Computed values

Task: estimate the HSE06 result for yttrium aluminum sulfide (Y9Al5S21) [R3].
Answer: net moment 0.00 μB/atom

Q: What does r²SCAN give for cesium barium chloride (Cs6BaCl8) [Fm-3m]?
A: The net moment is 0.00 μB/atom.

Q: What does r²SCAN give for CoAl2 intermetallic [Fd-3m]?
A: The net moment is 0.00 μB/atom.

Q: What does HSEsol give for wurtzite-derived orthorhombic zinc tin nitride [Pna21]?
A: The net moment is 0.00 μB/atom.

Q: What does r²SCAN give for MgHg3S4 [P-43m]?
A: The net moment is 0.00 μB/atom.

Task: estimate the r2SCAN+rVV10 result for AgIn2AsS2 [I-4m2].
Answer: net moment 0.00 μB/atom

Task: estimate the r2SCAN+rVV10 result for potassium gallium antimonide (KGaSb4) [Pnma].
Answer: net moment 0.00 μB/atom

Task: estimate the r²SCAN result for zinc manganese titanium oxide (ZnMnTi2O6) [R3].
Answer: net moment 0.00 μB/atom

Q: What does HSE06 give for calcium tin telluride (CaSn4Te5) [I4/mmm]?
A: The net moment is 0.00 μB/atom.

Task: estimate the r2SCAN+rVV10 result for GaSI [I41/a].
Answer: net moment 0.00 μB/atom

Q: What does r2SCAN+rVV10 give for LiBaB3S6 [Cc]?
A: The net moment is 0.00 μB/atom.

Task: estimate the r²SCAN result for Sc2OsAl [P4/mmm].
Answer: net moment 0.00 μB/atom

Task: estimate the r2SCAN+rVV10 result for HfTiSe4 [P2/m].
Answer: net moment 0.00 μB/atom

Task: estimate the r²SCAN result for dysprosium ruthenium telluride (Dy5Ru2Te2) [Cmce] (remark: 4f moments left out).
Answer: net moment 0.00 μB/atom

Task: estimate the r2SCAN+rVV10 result for cadmium zirconium oxide (Cd3Zr2O7) [Cmc21].
Answer: net moment 0.00 μB/atom

Task: estimate the r2SCAN+rVV10 result for Zn2SiSe4 [I-42m].
Answer: net moment 0.00 μB/atom

Task: estimate the r2SCAN+U result for BaCu(SeO3)2 [C2/c].
Answer: net moment 0.00 μB/atom

Q: What does r2SCAN+rVV10 give for CdZn4Se4S [R3m]?
A: The net moment is 0.00 μB/atom.

Q: What does r²SCAN give for barium strontium cerium oxide (BaSrCe2O6) [P21/m]?
A: The net moment is 0.00 μB/atom.

Q: What does HSE06 give for thallium praseodymium sulfide (Tl3PrS3) [P21/m] (remark: 4f moments left out)?
A: The net moment is 0.00 μB/atom.

Q: What does r²SCAN give for bismuth iron oxide (Bi3FeO7) [P21]?
A: The net moment is 0.00 μB/atom.

Q: What does r2SCAN+rVV10 give for AgBiOS [P4/nmm]?
A: The net moment is 0.00 μB/atom.

Q: What does HSE06 give for magnesium zinc sulfide (MgZn3S4) [I-42m]?
A: The net moment is 0.00 μB/atom.

Q: What does HSE06 give for AgAlTeS [Cc]?
A: The net moment is 0.00 μB/atom.

Task: estimate the r²SCAN result for Ti5Tc3 intermetallic [P4/mmm] (remark: the magnetic order is undecided).
Answer: net moment 0.28 μB/atom

Q: What does PBEsol give for calcium copper silicide (CaCu2Si2) [I4/mmm]?
A: The net moment is 0.00 μB/atom.

Q: What does HSE06 give for CaZn7O8 [P3m1]?
A: The net moment is 0.00 μB/atom.

Task: estimate the r2SCAN+rVV10 result for CaV2O6 (calcium metavanadate) [C2/m].
Answer: net moment 0.00 μB/atom

Q: What does optB86b-vdW give for PtGe2 (platinum digermanide) [Pnnm]?
A: The net moment is 0.00 μB/atom.

Q: What does r²SCAN give for bismuth gallium oxide (Bi2Ga4O9) [Pbam]?
A: The net moment is 0.00 μB/atom.

Task: estimate the r²SCAN result for tin tungsten oxide (SnW2O8) [P2/c].
Answer: net moment 0.00 μB/atom

Q: What does r2SCAN+rVV10 give for MgMn5O8 [I-4m2] (remark: the magnetic order is undecided)?
A: The net moment is 0.36 μB/atom.